{"formula": "B11 AuTi", "sg": "P4/nmm, #129", "case": "-1.6% uniaxial strain along [001]", "xc": "LDA", "DOS near EF (about ±0.2 eV) [states/eV per atom]": 0.509, "average electron speed at the Fermi level [10⁵ m/s]": 4.009, "strain energy Es [meV/atom]": 2.005, "longitudinal stress in uniaxial tension (+) or compression (−) [GPa]": -2.295}
{"formula": "Cu3BiO4", "sg": "I-42m", "xc": "r2SCAN", "DOS near EF (about ±0.2 eV) [states/eV per atom]": 0.507, "spin polarisation near the Fermi level [%]": -55.47, "largest single-site spin moment (m_max) [μB]": 0.338}
{"formula": "Mn2AlGa", "sg": "P4/mmm", "xc": "r2SCAN", "DOS near EF (about ±0.2 eV) [states/eV per atom]": 0.584, "average electron speed at the Fermi level [10⁵ m/s]": 4.183, "spin polarisation near the Fermi level [%]": -15.86, "largest single-site spin moment (m_max) [μB]": 2.710}
{"formula": "Bi3Au2", "sg": "P63/mmc, #194", "xc": "PBEsol", "DOS near EF (about ±0.2 eV) [states/eV per atom]": 0.450, "G_VRH [GPa]": 8.05, "aggregate Young's modulus Y (VRH) [GPa]": 23.38, "c11 [GPa]": 91.72, "c12 [GPa]": 82.41, "c13 [GPa]": 67.79}
{"formula": "CrSi", "sg": "P21/c, #14", "case": "-2% uniaxial strain along [100]", "xc": "r2SCAN", "DOS near EF (about ±0.2 eV) [states/eV per atom]": 0.583, "strain energy Es [meV/atom]": 5.614, "longitudinal stress in uniaxial tension (+) or compression (−) [GPa]": -7.884}
{"formula": "Ni3PtFe2", "sg": "P4/mmm, #123", "case": "-1.6% biaxial strain in the (001) plane", "xc": "PBEsol", "DOS near EF (about ±0.2 eV) [states/eV per atom]": 1.002, "spin polarisation near the Fermi level [%]": -45.84, "largest single-site spin moment (m_max) [μB]": 2.625, "strain energy Es [meV/atom]": 5.709, "mean in-plane stress (negative in compression) [GPa]": -5.410}
{"formula": "In4RhIr", "sg": "P4/mmm, #123", "xc": "MS-B86bl", "DOS near EF (about ±0.2 eV) [states/eV per atom]": 0.517}
{"formula": "Sn4Se5S", "sg": "C2/m", "xc": "HSE06", "DOS near EF (about ±0.2 eV) [states/eV per atom]": 0.233}
{"formula": "WC-type ZrTe", "case": "-1.2% uniaxial strain along [11-20]", "xc": "r²SCAN-L", "DOS near EF (about ±0.2 eV) [states/eV per atom]": 0.158, "average electron speed at the Fermi level [10⁵ m/s]": 2.552, "strain energy Es [meV/atom]": 1.065, "longitudinal stress in uniaxial tension (+) or compression (−) [GPa]": -1.149}
{"formula": "Co3Cr", "sg": "Pmmn, #59", "xc": "r2SCAN", "remark": "doubtful", "DOS near EF (about ±0.2 eV) [states/eV per atom]": 0.761, "spin polarisation near the Fermi level [%]": -36.85, "G_VRH [GPa]": 112.2, "aggregate Young's modulus Y (VRH) [GPa]": 272.3, "largest single-site spin moment (m_max) [μB]": 2.797, "polycrystalline Poisson's ratio ν (Hill average)": 0.214}
{"formula": "CuNiEu2As2", "sg": "P-6m2, #187", "xc": "PBEsol+SOC", "DOS near EF (about ±0.2 eV) [states/eV per atom]": 2.141, "largest single-site spin moment (m_max) [μB]": 6.417, "largest absolute orbital contribution to an atom's magnetic moment [μB]": 0.514}
{"formula": "Y4HfNi5", "sg": "P4/mmm", "xc": "TASK", "DOS near EF (about ±0.2 eV) [states/eV per atom]": 0.675}